Simulation summary

| Crystal | Space group | Method | Result |
|---|---|---|---|
| CsNbBr$_{6}$ | C2/c | DFT-HSE06 | calculated bandgap 2.38 eV |
| BiU$_{3}$N$_{4}$ | P4/mmm | DFT-r2SCAN | principal component of the electric field gradient at the bismuth site -39.9 ×10²¹ V/m²; EFG asymmetry parameter η at the Bi site 0.00; modulus of the bismuth nuclear quadrupole coupling e²Qq/h 407 MHz; highest Bi NQR frequency 67.8 MHz; principal component of the electric field gradient at the nitrogen site -0.88 ×10²¹ V/m²; EFG asymmetry parameter η at the N site 0.45 |
| RbZn(SO$_{4}$)Cl | P2$_{1}$/c | DFT-r2SCAN | 4p-projected electron count per Rb site in the occupied bands 6.0; DOS-weighted average of E − E$_{VBM}$ over occupied Rb 4p states -7.91 eV; 3d-projected electron count per Zn site in the occupied bands 10; DOS-weighted average of E − E$_{VBM}$ over occupied Zn 3d states -4.08 eV; 3p-projected electron count per S site in the occupied bands 1.2; DOS-weighted average of E − E$_{VBM}$ over occupied S 3p states -5.98 eV |
| Ba$_{2}$Pd$_{5}$Sb | I4mm | DFT-r2SCAN | unscreened free-carrier plasma energy ħω_p 2.45 eV; minimum unscreened plasma energy over polarizations 1.37 eV; lowest plasmon energy ħω_pl 9.37 eV; solar-weighted absorptance of an optically thick sample 54 %; luminous transmittance of a 10 nm thick film 32 %; hyperbolic spectral bandwidth Δ(ħω) 0.00 eV |
| Ba$_{3}$V(BO$_{3}$)$_{3}$ | R$\bar{3}$ | r²SCAN+U | average Bader volume of Ba 23.1 Å^3; average Bader volume of V 8.1 Å^3; average Bader volume of B 1.5 Å^3; average Bader volume of O 14.6 Å^3 |
| ordered BaGa$_{3.5}$Al$_{0.5}$ | P$\bar{4}$m2 | DFT-r2SCAN | 5p-projected electron count per Ba site in the occupied bands 5.9; band center ε_5p − E$_{F}$ of occupied Ba states -13.73 eV; 4s-projected electron count per Ga site in the occupied bands 1.1; band center ε_4s − E$_{F}$ of occupied Ga states -6.47 eV; 4p-projected electron count per Ga site in the occupied bands 2.3; band center ε_4p − E$_{F}$ of occupied Ga states -3.23 eV |
| GdPtBi | F-43m | r²SCAN+rVV10 | L* (CIELAB colour) 76; CIELAB red-green coordinate a* -5; yellowness (b*) 5; CIELAB chroma C* 7 |
| LiBiMnBr$_{6}$ | P$\bar{3}$1c | r²SCAN+U+rVV10 | distance between the nearest manganese and bromine atoms 2.70 Å; distance between the nearest lithium and bromine atoms 2.79 Å; distance between the nearest bismuth and bromine atoms 2.86 Å |
| Na$_{2}$TlCrBr$_{6}$ | R3 | r²SCAN+SOC | anisotropy constant K -0.0098 MJ/m³; anisotropy energy E$_{ani}$ -0.018 meV per magnetic atom; spin-only saturation magnetization μ₀M_s 0.12 T |
| Ag$_{2}$Se$_{2}$O$_{7}$ | P$\bar{1}$ | DFT-r2SCAN | elastic constant C$_{44}$ 15.1 GPa; elastic constant C$_{55}$ 9.9 GPa; elastic constant C$_{66}$ 9.5 GPa; elastic constant C$_{14}$ 2.6 GPa; elastic constant C$_{15}$ -4.0 GPa; elastic constant C$_{16}$ -6.2 GPa |
| CsLaCuCl$_{5}$ | C2/c | r²SCAN+rVV10 | DOS-weighted average of E − E$_{VBM}$ over occupied Cu 3d states -0.34 eV; 3p-projected electron count per Cl site in the occupied bands 5.5; DOS-weighted average of E − E$_{VBM}$ over occupied Cl 3p states -3.69 eV |
| Ti4GeC2As | P-6m2 | DFT-r2SCAN | L* (CIELAB colour) 74; CIELAB red-green coordinate a* 1; yellowness (b*) 2; CIELAB chroma C* 2 |